Computed values

According to rVV10, an atomically thin sheet of PdSe6I2 (space group P-1, No. 2) (4 layers) has an electron effective mass m* of 5.13 m₀.